Calculated properties

## wurtzite GaN in P63mc, No. 186, As substitutional on N (As_N), charge state q = 0
hybrid DFT (HSE06) results
distance between As and its 3 nearest Ga neighbours: 2.23 angstrom
spring constant along the As–Ga axis for each of the 3 nearest Ga atoms: 13.9 eV/Å²
As–Ga distance (4th nearest Ga atom): 2.26 angstrom
bond-stretching force constant k between As and its 4th closest Ga atom: 12.4 eV/Å²